HSE06 on r2SCAN geometries predicts that a Ga atom (bonded to 4 O; 3.55 Å from the defect) at an O vacancy holding one H (charge -1; as H on metal; the missing O was bonded to 4 Ga; nearest metals Ga at 1.9 Å, Ga at 2.1 Å, Ga at 2.2 Å, Ga at 2.3 Å and Ga at 3.2 Å) in Ga2O3 in the amorphous phase (remark: such values missed their lab check; a learned potential made the glass; metals trap two of the electrons, and in HSE06 such forms are almost never as stable as charge +1) has a ⁷¹Ga quadrupole coupling C_Q (eQV_zz/h) of -18.5 MHz. r2SCAN meta-GGA gives a Ga atom (bonded to 4 O; 3.17 Å from the defect) at interstitial H (charge -1; as H on metal; nearest metals In at 1.8 Å, Zn at 2.0 Å, Zn at 2.5 Å, Ga at 3.2 Å and Zn at 3.2 Å) in amorphous InGaZnO4 generated with a cooling rate of 270 K/ps (remark: such values missed their lab check; a learned potential made the glass; usually not the lowest form at this charge; includes a lasting rearrangement of the glass) a ⁷¹Ga quadrupole coupling C_Q (eQV_zz/h) of 15.8 MHz and a quadrupolar asymmetry parameter ηQ of 0.65. r2SCAN with semicore states predicts that a Ga atom (bonded to 4 O at 1.79 to 1.89 Å) in amorphous phase of In-Ga-Zn-O with 4:2:3 cation stoichiometry (quenched, defect-free, sample ID 1) (remark: such values missed their lab check; a learned potential made the glass) has a ⁷¹Ga quadrupole coupling C_Q (eQV_zz/h) of 17.0 MHz. HSE06 on r2SCAN geometries gives a Ga atom (bonded to 4 O; 3.95 Å from the defect) at interstitial H (charge -1; as a hydroxyl; nearest metals In at 2.6 Å, Ga at 2.6 Å, In at 2.6 Å, Ga at 2.9 Å and Ga at 3.3 Å) in amorphous phase of In-Ga-Zn-O with 1:2:1 cation stoichiometry (remark: such values missed their lab check; a learned potential made the glass; metals trap two of the electrons, and in HSE06 such forms are almost never as stable as charge +1; includes a lasting rearrangement of the glass) a ⁷¹Ga quadrupole coupling C_Q (eQV_zz/h) of 14.6 MHz. r2SCAN with semicore states gives a Ga atom (bonded to 4 O at 1.80 to 1.88 Å) in amorphous In-Ga-Zn oxide (In:Ga:Zn = 2:2:1) (defect-free, quenched sample 8) (remark: such values missed their lab check; a learned potential made the glass) a ⁷¹Ga quadrupole coupling C_Q (eQV_zz/h) of -18.3 MHz. LAK on r2SCAN geometries predicts that a Ga atom (bonded to 3 O and 1 H; to 4 O without the defect; 1.73 Å from the defect) at an O vacancy holding one H (charge +1; as H on metal; the missing O was bonded to 3 Ga; nearest metals Ga at 1.7 Å, Ga at 2.0 Å, Ga at 2.2 Å, Ga at 3.5 Å and Ga at 3.5 Å) in amorphous phase of In-Ga-Zn-O with 1:3:2 cation stoichiometry (remark: such values missed their lab check; a learned potential made the glass) has a ⁷¹Ga quadrupole coupling C_Q (eQV_zz/h) of 36.9 MHz. LAK on r2SCAN geometries predicts that a Ga atom (bonded to 4 O at 1.84 to 1.90 Å) in amorphous phase of In-Ga-Zn-O with 2:1:3 cation stoichiometry (quenched, defect-free, sample ID 2) (remark: such values missed their lab check; a learned potential made the glass) has a ⁷¹Ga quadrupole coupling C_Q (eQV_zz/h) of -8.1 MHz. HSE06 on r2SCAN geometries gives a Ga atom (bonded to 4 O; 3.18 Å from the defect) at an O vacancy (charge 0; the missing O was bonded to 1 In, 2 Ga and 1 Zn; nearest metals Ga at 1.6 Å, Ga at 1.7 Å, Zn at 1.8 Å, In at 2.8 Å and Ga at 3.2 Å) in amorphous phase of In-Ga-Zn-O with 1:3:6 cation stoichiometry (remark: such values missed their lab check; a learned potential made the glass) a ⁷¹Ga quadrupole coupling C_Q (eQV_zz/h) of 9.9 MHz. r2SCAN with semicore states gives a Ga atom (bonded to 5 O at 1.85 to 2.03 Å) in amorphous oxide of In and Ga in the atomic ratio 3:1 (quenched, defect-free, sample ID 4) (remark: such values missed their lab check; a learned potential made the glass; the sign means little, as η is near 1) a ⁷¹Ga quadrupole coupling C_Q (eQV_zz/h) of -6.4 MHz. HSE06 on r2SCAN geometries predicts that a Ga atom (bonded to 4 O; 3.92 Å from the defect) at interstitial H (charge -1; as H on metal; nearest metals In at 1.8 Å, In at 2.0 Å, Ga at 2.8 Å, In at 3.0 Å and In at 3.6 Å) in amorphous In-Ga oxide (In:Ga = 1:2) (remark: such values missed their lab check; a learned potential made the glass; usually not the lowest form at this charge; includes a lasting rearrangement of the glass) has a ⁷¹Ga quadrupole coupling C_Q (eQV_zz/h) of -9.9 MHz. HSE06 on r2SCAN geometries gives a Ga atom (bonded to 4 O at 1.81 to 1.90 Å) in amorphous phase of In-Ga-Zn-O with 1:1:2 cation stoichiometry (quenched, defect-free, sample ID 6) (remark: such values missed their lab check; a learned potential made the glass) a ⁷¹Ga quadrupole coupling C_Q (eQV_zz/h) of -13.4 MHz. LAK on r2SCAN geometries gives a Ga atom (bonded to 4 O; 3.52 Å from the defect) at an O vacancy (charge +2; the missing O was bonded to 3 Ga; nearest metals Ga at 2.0 Å, Ga at 2.1 Å, Ga at 2.2 Å, Ga at 2.9 Å and Ga at 3.5 Å) in amorphous In-Ga-Zn oxide (In:Ga:Zn = 1:4:1) (remark: such values missed their lab check; a learned potential made the glass; includes a lasting rearrangement of the glass) a ⁷¹Ga quadrupole coupling C_Q (eQV_zz/h) of 15.2 MHz. LAK on r2SCAN geometries gives a Ga atom (with a share of the trapped electrons; neighbours O at 1.85, 1.91 and 1.99 Å; nearest metal Ga at 2.42 Å; 1.72 Å from the defect) at an O vacancy (charge 0; the missing O was bonded to 2 Ga and 2 Zn; nearest metals Ga at 1.6 Å, Ga at 1.7 Å, Zn at 2.6 Å, Zn at 2.8 Å and Zn at 3.3 Å) in amorphous oxide of Ga and Zn in the atomic ratio 1:2 (remark: such values missed their lab check; a learned potential made the glass; includes a lasting rearrangement of the glass) a ⁷¹Ga quadrupole coupling C_Q (eQV_zz/h) of -30.5 MHz and a quadrupolar asymmetry parameter ηQ of 0.44. HSE06 on r2SCAN geometries predicts that a Ga atom (bonded to 4 O; 3.56 Å from the defect) at an O vacancy (charge 0; the missing O was bonded to 1 In and 2 Ga; nearest metals In at 1.4 Å, Ga at 2.0 Å, Ga at 2.5 Å, Zn at 3.5 Å and Ga at 3.5 Å) in amorphous phase of In-Ga-Zn-O with 2:3:1 cation stoichiometry (remark: such values missed their lab check; a learned potential made the glass) has a ⁷¹Ga quadrupole coupling C_Q (eQV_zz/h) of 7.9 MHz. HSE06 on r2SCAN geometries predicts that a Ga atom (bonded to 4 O; 3.98 Å from the defect) at an O vacancy holding one H (charge +1; as H on metal; the missing O was bonded to 2 In and 1 Ga; nearest metals Ga at 1.7 Å, In at 2.1 Å, In at 2.8 Å, Ga at 3.1 Å and Ga at 3.2 Å) in amorphous oxide of In and Ga in the atomic ratio 1:1 (remark: such values missed their lab check; a learned potential made the glass) has a ⁷¹Ga quadrupole coupling C_Q (eQV_zz/h) of -9.7 MHz. r2SCAN meta-GGA predicts that a Ga atom (bonded to 4 O; 3.96 Å from the defect) at an O vacancy (charge 0; the missing O was bonded to 4 Zn; nearest metals Zn at 1.6 Å, Zn at 1.7 Å, Zn at 1.7 Å, Zn at 1.9 Å and Zn at 3.7 Å) in amorphous Ga-Zn oxide (Ga:Zn = 1:5) (remark: such values missed their lab check; a learned potential made the glass) has a ⁷¹Ga quadrupole coupling C_Q (eQV_zz/h) of 23.5 MHz and a quadrupolar asymmetry parameter ηQ of 0.44. HSE06 on r2SCAN geometries predicts that a Ga atom (bonded to 4 O; 3.19 Å from the defect) at interstitial H (charge -1; as a hydroxyl; nearest metals In at 2.5 Å, Zn at 2.5 Å, In at 2.6 Å, In at 2.6 Å and Zn at 2.7 Å) in amorphous phase of In-Ga-Zn-O with 2:1:1 cation stoichiometry (remark: such values missed their lab check; a learned potential made the glass; metals trap two of the electrons, and in HSE06 such forms are almost never as stable as charge +1; the sign means little, as η is near 1) has a ⁷¹Ga quadrupole coupling C_Q (eQV_zz/h) of 6.4 MHz. HSE06 on r2SCAN geometries predicts that a Ga atom (bonded to 5 O at 1.84 to 2.11 Å) in amorphous Ga-Zn oxide (Ga:Zn = 5:1) (defect-free, quenched sample 1) (remark: such values missed their lab check; a learned potential made the glass) has a ⁷¹Ga quadrupole coupling C_Q (eQV_zz/h) of 14.1 MHz. r2SCAN meta-GGA gives a Ga atom (bonded to 4 O; 3.69 Å from the defect) at interstitial H (charge +1; as a hydroxyl; nearest metals Ga at 2.3 Å, Ga at 2.6 Å, Ga at 2.6 Å, Ga at 2.7 Å and Ga at 2.9 Å) in amorphous oxide of In and Ga in the atomic ratio 1:5 (remark: such values missed their lab check; a learned potential made the glass; the sign means little, as η is near 1) a ⁷¹Ga quadrupole coupling C_Q (eQV_zz/h) of -13.0 MHz and a quadrupolar asymmetry parameter ηQ of 0.92.